First-principles data

PBE0-D3(BJ)//ωB97X-D3(BJ) predicts that the dissociative attachment process e + Si(O)H(OH) → O⁻ + SiH(OH) in the gas phase (remark: not checked against measurements) has a reaction threshold energy from thermochemistry at 0 K of 4.81 eV.

B2GP-PLYP-D3(BJ)//ωB97X-D3(BJ) predicts that the gas-phase dissociative ionization e⁻ + RhMe(CO)3 → Rh(CO)3⁺ + CH3 + 2 e⁻ (remark: not checked against measurements) has a reaction threshold energy from thermochemistry at 0 K of 10.02 eV.

PBE0-D3(BJ)//ωB97X-D3(BJ) predicts that the gas-phase dissociative ionization e⁻ + InEt2Cl → InEt2⁺ + Cl + 2 e⁻ (remark: not checked against measurements) has a reaction threshold energy from thermochemistry at 0 K of 9.94 eV.

r2SCAN-D4//ωB97X-D3(BJ) gives the gas-phase dissociative electron attachment e⁻ + Zr(SiMe3)Cl3 → Zr(SiMe3)Cl2⁻ + Cl (remark: not checked against measurements) a reaction threshold energy from thermochemistry at 0 K of 3.71 eV.

r2SCAN-D4//ωB97X-D3(BJ) predicts that the gas-phase ion-pair formation e⁻ + GaH(OMe)2 → Ga(OMe)2⁺ + H⁻ + e⁻ (remark: not checked against measurements) has a reaction threshold energy from thermochemistry at 0 K of 10.08 eV.

PBE0-D3(BJ)//ωB97X-D3(BJ) predicts that the gas-phase dissociative electron attachment e⁻ + SiMe(OEt) → SiMe + OEt⁻ (remark: not checked against measurements) has a reaction threshold energy from thermochemistry at 0 K of 2.99 eV.

B2GP-PLYP-D3(BJ)//ωB97X-D3(BJ) gives the ionizing electron–Fe(CO)₂(NO)₂ collision producing Fe(CO)(NO)₂ + CO⁺ + 2e in the gas phase (remark: not checked against measurements) a reaction threshold energy from thermochemistry at 0 K of 15.02 eV.

B2GP-PLYP-D3(BJ)//ωB97X-D3(BJ) predicts that the gas-phase dissociative ionization e⁻ + ZrMe → Zr + CH3⁺ + 2 e⁻ (remark: not checked against measurements; a ground state's spin is unsure; spin-contaminated; an atom's spin-orbit lowering may be too small) has a reaction threshold energy from thermochemistry at 0 K of 12.27 eV.

PBE0-D3(BJ)//ωB97X-D3(BJ) predicts that the gas-phase dissociative electron attachment e⁻ + MnCl(CO)5 → MnCl(CO)4⁻ + CO (remark: not checked against measurements) has a reaction threshold energy from thermochemistry at 0 K of -1.21 eV.

CCSD(T)//ωB97X-D3(BJ) gives the gas-phase ion-pair formation e⁻ + GaEt → Ga⁺ + C2H5⁻ + e⁻ (remark: not checked against measurements) a reaction threshold energy from thermochemistry at 0 K of 8.63 eV.

CCSD(T)//ωB97X-D3(BJ) gives the gas-phase dissociative electron attachment e⁻ + BMe(OH) → B(OH) + CH3⁻ (remark: not checked against measurements) a reaction threshold energy from thermochemistry at 0 K of 2.20 eV.

B2GP-PLYP-D3(BJ)//ωB97X-D3(BJ) gives the gas-phase dissociative ionization e⁻ + Ge(OMe)2 → Ge(OMe)⁺ + OCH3 + 2 e⁻ (remark: not checked against measurements) a reaction threshold energy from thermochemistry at 0 K of 10.41 eV.

ωB97M-V//ωB97X-D3(BJ) predicts that the gas-phase dissociative ionization e⁻ + PH2(NMe2) → PH(NMe2)⁺ + H + 2 e⁻ (remark: not checked against measurements) has a reaction threshold energy from thermochemistry at 0 K of 9.78 eV.

r2SCAN-D4//ωB97X-D3(BJ) predicts that the electron-induced heterolytic cleavage HCN → CN⁻ + H⁺ in the gas phase (parent molecule: hydrogen cyanide) (remark: not checked against measurements) has a reaction threshold energy from thermochemistry at 0 K of 15.13 eV.

ωB97M-V//ωB97X-D3(BJ) gives the gas-phase dissociative electron attachment e⁻ + Ru(acac)2(CO)2 → Ru(acac)(CO)2 + acac⁻ (acac: acetylacetonato) (remark: not checked against measurements) a reaction threshold energy from thermochemistry at 0 K of 0.48 eV.

ωB97M-V//ωB97X-D3(BJ) predicts that the dissociative attachment of a free electron to MoOS (gas phase, products MoO⁻ and S) (remark: not checked against measurements; a ground state's spin is unsure) has a reaction threshold energy from thermochemistry at 0 K of 3.46 eV.

PBE0-D3(BJ)//ωB97X-D3(BJ) predicts that the gas-phase dissociative ionization e⁻ + ZnCl2(thf) → ZnCl2⁺ + THF + 2 e⁻ (thf: tetrahydrofuran) (remark: not checked against measurements) has a reaction threshold energy from thermochemistry at 0 K of 12.20 eV.

PBE0-D3(BJ)//ωB97X-D3(BJ) predicts that the dissociative attachment process e + RuHF₂ → F⁻ + RuHF in the gas phase (remark: not checked against measurements; a ground state's spin is unsure) has a reaction threshold energy from thermochemistry at 0 K of 1.53 eV.

r2SCAN-D4//ωB97X-D3(BJ) predicts that the gas-phase dissociative electron attachment e⁻ + Ta(NtBu)H2 → TaH2 + NtBu⁻ (remark: not checked against measurements; a ground state's spin is unsure) has a reaction threshold energy from thermochemistry at 0 K of 5.99 eV.

CCSD(T)//ωB97X-D3(BJ) gives the gas-phase dissociative electron attachment e⁻ + ZnMe(NMe2) → ZnMe⁻ + NMe2 (remark: not checked against measurements) a reaction threshold energy from thermochemistry at 0 K of 2.34 eV.

B2GP-PLYP-D3(BJ)//ωB97X-D3(BJ) predicts that the gas-phase dissociative ionization e⁻ + BMe(OtBu) → B(OtBu) + CH3⁺ + 2 e⁻ (remark: not checked against measurements) has a reaction threshold energy from thermochemistry at 0 K of 12.11 eV.

PBE0-D3(BJ)//ωB97X-D3(BJ) predicts that the gas-phase dissociative ionization e⁻ + SiF4(PMe3) → SiF4⁺ + PMe3 + 2 e⁻ (remark: not checked against measurements) has a reaction threshold energy from thermochemistry at 0 K of 15.27 eV.

PBE0-D3(BJ)//ωB97X-D3(BJ) predicts that gas-phase Y(SH)₂⁺ production via e⁻ + Y(SH)₃ → Y(SH)₂⁺ + SH + 2e⁻ (remark: not checked against measurements) has a reaction threshold energy from thermochemistry at 0 K of 10.20 eV.

r2SCAN-D4//ωB97X-D3(BJ) gives the gas-phase dissociative electron attachment e⁻ + Ir(CO)3(NO) → Ir(CO)3⁻ + NO (remark: not checked against measurements) a reaction threshold energy from thermochemistry at 0 K of -0.33 eV.

ωB97M-V//ωB97X-D3(BJ) predicts that the gas-phase dissociative electron attachment e⁻ + Mg(NH2)(OiPr) → Mg(NH2)⁻ + OiPr (remark: not checked against measurements) has a reaction threshold energy from thermochemistry at 0 K of 3.12 eV.

PBE0-D3(BJ)//ωB97X-D3(BJ) gives the gas-phase dissociative ionization e⁻ + SiMeCl3 → SiMeCl2⁺ + Cl + 2 e⁻ (remark: not checked against measurements) a reaction threshold energy from thermochemistry at 0 K of 12.01 eV.

B2GP-PLYP-D3(BJ)//ωB97X-D3(BJ) gives the gas-phase dissociative electron attachment e⁻ + GeMe3(NEt2) → GeMe2(NEt2) + CH3⁻ (remark: not checked against measurements) a reaction threshold energy from thermochemistry at 0 K of 3.27 eV.

ωB97M-V//ωB97X-D3(BJ) gives the gas-phase dissociative electron attachment e⁻ + AlMeI → AlMe + I⁻ (remark: not checked against measurements) a reaction threshold energy from thermochemistry at 0 K of -0.95 eV.

r2SCAN-D4//ωB97X-D3(BJ) predicts that the process PtBr(g) + e⁻ → Pt(g) + Br⁺(g) + 2e⁻ (remark: not checked against measurements; includes a large, rough spin-orbit shift; a ground state's spin is unsure) has a reaction threshold energy from thermochemistry at 0 K of 14.80 eV.

r2SCAN-D4//ωB97X-D3(BJ) gives the gas-phase dissociative ionization e⁻ + HfCp2Cl → HfCp2⁺ + Cl + 2 e⁻ (remark: not checked against measurements) a reaction threshold energy from thermochemistry at 0 K of 10.81 eV.

r2SCAN-D4//ωB97X-D3(BJ) predicts that the ionizing electron–GeH(GeH₃) collision producing GeH + GeH₃⁺ + 2e in the gas phase (remark: not checked against measurements) has a reaction threshold energy from thermochemistry at 0 K of 10.43 eV.

PBE0-D3(BJ)//ωB97X-D3(BJ) predicts that the gas-phase dissociative electron attachment e⁻ + ZnMe(tBu) → ZnMe + tBu⁻ (remark: not checked against measurements) has a reaction threshold energy from thermochemistry at 0 K of 2.61 eV.